Compound, Symmetry, Case, Functional, Remark, Result
zinc-blende ZnS, F-43m, "Va_S-Al_Zn complex, ground-state configuration in each charge state", HSE06, the pair may not be bound; not checked against measurements, "relaxation volume of the defect with charge +3, electron chemical potential at the VBM 29.6 Å3; relaxation volume for q = +3, EF at the CBM 59.9 Å3; change in formation energy per unit tensile biaxial strain in the (001) plane for charge state +3 with the Fermi level at the valence band maximum -114 meV/%; rate of change of the formation energy with uniaxial-stress tensile strain along [110], q = +3, Fermi energy at the valence band edge, lowest value over orientations -64 meV/%; maximum strain derivative of the defect formation energy over orientations, uniaxial tension along [110], charge state +3, Fermi level at the VBM -52 meV/%"
"MgZnO2:W (space group Pmc2₁) with W substituting 6.25% of Mg, [W_Mg] = 1.3×10²¹ cm⁻³", -, "chemically ordered alloy, supercell of neutral dopants, lattice constants from undoped r2SCAN, m dopant site, SOC not included", HSE06 on r²SCAN geometries, "not checked against measurements; another form is close in energy, and other methods may prefer it; one dopant per cell can't show mixed charge states", free carriers per dopant in the host bands 0.00
LiNbO3-type lithium metatantalate, -, "As_i, atoms exchanged with reservoirs of the pure elements", HSE06, a lower state may be missing; an unsure finite-size correction; the guest may have taken a host atom's site; not checked against measurements, defect formation energy at mid-gap 0.76 eV
"SiH4* → SiH3* + H* on W-precovered, Si-terminated tetragonal WSi2(112) (18.5 W/nm²)", -, simulation cell of 1.24 nm² in the surface plane, harmonic transition-state theory on RPBE//rev-vdW-DF2, "an adsorbed state may be short-lived; it may split as it lands; the surface itself rearranges; the layer rearranges into a higher form than its reference, and a lower one may exist; the layer is metastable; only an estimate, as no saddle converged", log10 kf(200 °C) in s⁻¹ 7.9; log10 kf(300 °C) in s⁻¹ 8.8; log10 kf(400 °C) in s⁻¹ 9.4
amorphous In-Ga oxide (In:Ga = 1:2), -, "Ga atom (bonded to 5 O and 1 H; to 5 O without the defect; 1.87 Å from the defect) at interstitial H (charge -1; as H on metal; nearest metals Ga at 1.7 Å, Ga at 1.9 Å, In at 3.3 Å, Ga at 3.4 Å and Ga at 3.4 Å)", r2SCAN, such values missed their lab check; a learned potential made the glass; usually not the lowest form at this charge, ⁷¹Ga quadrupole coupling C_Q (eQV_zz/h) -11.4 MHz; electric field gradient asymmetry parameter 0.09
2H-phase MoTe2 (P63/mmc) with 6.25% substitution of F for Te (dopant density 1.6×10²¹ cm⁻³), -, "bulk layered crystal, periodic neutral dopants, undoped r2SCAN+rVV10 lattice, site symmetry 3m, no SOC", LAK on r²SCAN+rVV10 geometries, "not checked against measurements; another form is close in energy, and other methods may prefer it", "height of the K conduction valley above the conduction band minimum, undoped host 0.172 eV; energy separation of the K valence valley below the VBM in the pristine host 0.025 eV"
ZnSe (F-43m) with Na replacing 3.12% of the Zn atoms (6.9×10²⁰ cm⁻³), -, "periodic dopants in the neutral charge state, lattice vectors of the r2SCAN-relaxed undoped host, spin-orbit effects omitted", HSE06 on r²SCAN geometries, not checked against measurements, number of free holes contributed by each dopant atom 1; computed energy gap of the pure host crystal 2.381 eV
cubic aluminium antimonide, F-43m, "knocked-on antimony atom, one simulation of a primary knock-on atom with 4 bonds to aluminum, 0 K cell of 144 atoms, launched with 13.1 eV roughly 3° off [111] and 68° from head-on toward a bonded neighbor, launch line passing 2.3 Å from the aluminum atom 4.6 Å ahead", r2SCAN, not checked against measurements, trajectory's peak potential energy above that of the defect-free crystal 11.25 eV
gaseous ZrH2, -, name: zirconium dihydride, B2GP-PLYP-D3(BJ)//ωB97X-D3(BJ), this method's mean absolute error is over its lab check's limit; spin-contaminated, adiabatic electron affinity (AEA) 0.58 eV
diamond cubic elemental silicon, -, "F_i-Sn_Si complex, spin magnetic moments of 0 and 1 μB in charge states +1 and 0, respectively, metastable in charge state +1", HSE06, "it has rearranged away from the named sites; one charge is never the lowest (negative U); the pair isn't bound at some charges; from an extrapolated curve; such barriers missed their lab check, and real ones can be far lower", "classical barrier for electron capture at charge state +1 (configuration-coordinate diagram) 0.02 eV; nonradiative electron capture barrier in the Marcus approximation, charge state +1 before capture 0.00 eV; ΔEb for h⁺ capture (Marcus), initial charge state 0 1.69 eV"
"SiMe3Cl adsorbed on fluorinated hexagonal La2O3(0001), with 15.0 F per nm²", -, 0.83 intact molecules per nm², r²SCAN+rVV10, "not checked against measurements; one of several forms of this termination; the surface is metastable, as it has a lower form", "adsorption energy, negative when adsorption is favourable -0.69 eV"
M-phase (P21/c) Hf0.5Zr0.5O2 (110) film with 8 layers of metal ions and vacuum on both sides, -, "3 HF adsorbed on each side of the slab per 38 Å² cell, alternating Hf and Zr cation planes", r²SCAN on r²SCAN+rVV10 geometries, not checked against measurements; sensitive to the arrangement of H, absolute electrostatic potential energy difference between the vacuum regions on either side of the slab 0.12 eV
hexagonal vanadium mononitride, P-6m2, "solute Ga atoms, Δμi ≤ 0 and vacancy E_f ≥ 0 as the only bounds on the rich limits, no limits from other compounds", optB86b-vdW on r²SCAN geometries, the same calculation in r2SCAN missed its lab check; this route is in doubt, "activation energy for V-vacancy-mediated diffusion at equilibrium under V-rich conditions, referenced to the most stable site 6.79 eV; equilibrium Ea for N-vacancy-assisted diffusion from the ground-state site, V-rich 5.13 eV; equilibrium Ea for V-vacancy-assisted diffusion from the ground-state site, N-rich 4.06 eV; activation energy for N-vacancy-mediated diffusion at equilibrium under N-rich conditions, referenced to the most stable site 13.34 eV"
bimolecular gas-phase exchange TiH2Cl2 + BH3 → TiH3Cl + BH2Cl, -, -, collision-limit rate theory on ωB97M-V//ωB97X-D3(BJ), "not checked against measurements; no saddle was found, and the real rate may be far lower; the pair may be trapped as a complex", log10 of an upper limit on the rate constant (cm³ molecule⁻¹ s⁻¹) at 100 °C in the high-pressure limit -23.4; log10 of an upper limit on the rate constant (cm³ molecule⁻¹ s⁻¹) at 200 °C in the high-pressure limit -20.2; log10 of an upper limit on the rate constant (cm³ molecule⁻¹ s⁻¹) at 300 °C in the high-pressure limit -18.2; log10 of an upper limit on the rate constant (cm³ molecule⁻¹ s⁻¹) at 400 °C in the high-pressure limit -16.8
Ti substituting for Al at the coincidence interface of Al-terminated θ-CuAl2(001) with two sheets of graphene, -, "one solute atom per 1.08 nm², matched at 3:20 surface cells, rotated by 15°, graphene strained by 3.5% and -0.4%", r²SCAN+rVV10, "not checked against measurements; an idealized interface, with no sites tried inside the graphene", "segregation energy at the most stable site, relative to a substitutional site in bulk CuAl2 (negative = favorable segregation) 0.10 eV"
the reaction AlI3* → AlI2* + I* on Al-terminated Al3Ti(110) precovered with 8.6 CH3 per nm², -, 1.4 nm² cell, harmonic transition-state theory on optB88-vdW//rev-vdW-DF2, "the same calculation in rev-vdW-DF2 missed its lab check on clean surfaces' barriers; the layer has a lower arrangement that the search missed; the layer is metastable; only an estimate, as no saddle converged; may be too fast, as any rise to the separated fragments isn't counted", "log10 kf(200 °C) in s⁻¹ -21.3; log10 kf(300 °C) in s⁻¹ -15.4; log10 kf(400 °C) in s⁻¹ -11.2; log10 of the reactive uptake coefficient at 300 °C, excluding site blocking by the layer -24.5"
Si2Cl6 on Si-terminated TaSi2(10-12) with 6.5 preadsorbed CH3 per nm², -, simulation cell of 1.53 nm² in the surface plane, rev-vdW-DF2, the surface itself rearranges, r(Cl–Si) within the adsorbate 2.05 Å; Si-Si bond length of the adsorbed species 2.35 Å
first transition state in the aqueous oxidation of the Si-Si bond of SiH(SiH3)(OH)-SiH3 (a cluster model of silicon) by H2O2 with HCl, -, "3 further explicit waters, etchant at 1 mol/L, its parts already together, multistep oxidation; at this point: Si-O forms and 2 H transfers", ωB97M-V/SMD//B3LYP-D4, -, WBI(Si–Si_leaving) 0.97; partial charge on the central Si from IAO population analysis 0.60 e; IAO atomic charge on the departing Si atom 0.40 e; Si-O WBO (bond being formed) 0.42
adsorbate-free W (110) facet, -, "surface W atom (bonded to 10 W, and to F of the adsorbate; 0.1 Å above the adsorbate-free surface's top heavy atom) beside intact adsorbed HF, adsorbate coverage of 0.88 per nm²", r²SCAN ΔSCF on r²SCAN+rVV10 geometries, "its lab check passed, but had no case like this; at best metastable, as a reacted form is lower", W 4f7/2 core-level binding energy relative to EF (calibrated against one experimental peak) 31.33 eV; ΔBE(W 4f7/2) vs. the substrate peak -0.06 eV; initial-state term of ΔEB(W 4f7/2) relative to the substrate line 0.12 eV; final-state term of ΔEB(W 4f7/2) relative to the substrate peak -0.18 eV
second transition state in the aqueous oxidation of the Ge-Si bond of Ge(OH)F2-SiH3 (a cluster model of SiGe) by peracetic acid, -, "3 further explicit waters, etchant at 1 mol/L, multistep oxidation; at this point: 2 H transfers", B3LYP-D4/C-PCM, -, distance between the central Ge and the leaving Si 4.498 Å; abs(ν_imag) 472 1/cm
tetragonal BaTiO3(001) thin film (space group P4mm) with platinum (001) top and bottom electrodes shorted together, -, "17 cation planes thick, ending in TiO2, fcc Pt strained to fit the film, abrupt single-domain model, with Al in place of all the outermost cations at its top interface, polarized toward the top interface, at the interface that the polarization points away from", r²SCAN+rVV10, not checked against measurements, "areal density of O(film)–Pt(electrode) contacts 12.7 per nm²; minimum d(O–Pt) across the interface (film O, electrode Pt) 2.11 Å; mean contact distance d(O_film–Pt_electrode) 2.11 Å; areal density of Ti(film)–Pt(electrode) contacts 25.4 per nm²; minimum d(Ti–Pt) across the interface (film Ti, electrode Pt) 2.92 Å; mean contact distance d(Ti_film–Pt_electrode) 2.92 Å"
gas-phase reaction InMe2(Me-amd) → InMe2 + Me-amd, -, "Me-amd: N,N'-dimethylacetamidinato", a collision-limit estimate on CCSD(T)//PBE0-D3(BJ), not checked against measurements; the program warned about an electronic state, log10 of the upper limit to the high-pressure-limit rate constant (s⁻¹) at 200 °C -19.5; log10 of the upper limit to the high-pressure-limit rate constant (s⁻¹) at 300 °C -12.6; log10 of the upper limit to the high-pressure-limit rate constant (s⁻¹) at 400 °C -7.7
α-quartz silicon dioxide, P3221, "Ga_Si-Al_Si complex, ground-state configuration in each charge state", HSE06, the pair may not be bound; not checked against measurements, "(-1/-2) charge transition level above the VBM 3.38 eV; pressure coefficient of the energy separation from the VBM up to the (-1/-2) level -18 meV/GPa; shift per unit pressure of the (-1/-2) trap depth measured from the conduction band edge, EC − ET 123 meV/GPa"
"hydroxylated wurtzite ZnO(0001), with 5.6 bridging OH per nm²", -, "ordered monolayer of the silanetriol C18H40O3Si (O-H* + R-Si(OH)3 → O-Si(OH)2R* + H2O, R = octadecyl), molecular coverage 3.7 nm⁻², 2 per periodic cell", rev-vdW-DF2, "the polar slab has an unscreened field; the silanes aren't cross-linked; protons moved, so the layer isn't quite the equation's product; includes a rearrangement of the surface", "number of gauche torsions along the tails, Ng 0 per cell; avg. no. of bonds to substrate 2.5 per molecule; mean bonding distance between silicon in the molecule and oxygen in the surface 1.65 Å; mean bonding distance between oxygen in the molecule and zinc in the surface 2.03 Å"
bare (10-10) facet of GaN, -, "band of the antisymmetric C-H stretch of CH3 bonded to Si (the 2nd highest in wavenumber of 3 such; 2 modes per cell) at the reacting site after the step SiMe3(NMe2) → SiMe3* + NMe2*, lateral cell size 1.0 nm²", r²SCAN+rVV10, not checked against measurements; the product may have lower forms, infrared intensity per cell for polarization perpendicular to the surface 1.7 km/mol
"initially bare Ag(111), after adsorbing 6.9 S per nm²", -, "reaction 1/2 S2(g) → S(surface), 0.86 nm² cell", RPBE//r²SCAN+rVV10, "r2SCAN+rVV10 missed its lab check; a rebuilt layer, which a real surface needn't reach", mean energy change of the reaction on going from zero to this coverage -0.75 eV; mean energy change of the reaction on going from 4.6 nm⁻² to this coverage -0.74 eV
gas-phase dissociative ionization e⁻ + Hf(SMe)4 → Hf(SMe)3 + SMe⁺ (rearranged) + 2 e⁻, -, -, B2GP-PLYP-D3(BJ)//ωB97X-D3(BJ), not checked against measurements, thermochemical reaction threshold ΔE(0 K) 12.04 eV
amorphous In-Zn oxide (In:Zn = 2:1), -, "In atom (bonded to 5 O at 2.07 to 2.23 Å), defect-free, quenched sample 6", LAK on r²SCAN geometries, "such values missed their lab check, which had only other elements; a learned potential made the glass", ¹¹⁵In quadrupolar coupling constant C_Q -204 MHz
Ge_Zr substitutional defect in amorphous Ru50Zr50, -, averaged over the different sites, r2SCAN, not checked against measurements; a learned potential made the glass; only 1 site gave a value; sites were chosen for an easy hop of the host's atom, binding energy to a neighboring Zr vacancy (positive = attractive) 0.09 eV; jump barrier into an adjacent zirconium vacancy 0.22 eV
O interstitial in amorphous Ga-Zn-O (Ga:Zn = 1:1), -, "at a site where it rests at charge 0 as a peroxide ion, with O bonded to Zn at 1.96 Å, Zn at 2.07 Å, and O bonded to Zn at 2.03 Å, Zn at 2.16 Å, Zn at 2.19 Å, Zn at 2.42 Å", HSE06, "a learned potential made the glass; not checked against measurements, and a related check on crystals missed; one site in one model; may include the glass's own relaxation", (0/-2) charge transition level above the VBM 1.18 eV
Co diffusion along the (11-23)[1-100] symmetric tilt grain boundary in hcp Ru, -, -, PBEsol, the same calculation in r2SCAN missed its lab check, segregation energy relative to the most stable site in bulk Ru (negative = favourable) -0.25 eV
β-phase Si3N4 (0001) surface with areal densities of 6.0 NH2/nm² and 6.0 NH/nm², -, "band of the bend of NH bonded to two Si (mixed with the antisymmetric Si-N stretch of NH bonded to two Si; the 2nd highest in wavenumber of 3 such; one mode per cell) at the reacting site after the step N-H* + HfBr4 → N-HfBr3* + HBr, lateral cell size 1.5 nm²", PBEsol, not checked against measurements; the product may have lower forms, infrared intensity per cell for polarization perpendicular to the surface 14 km/mol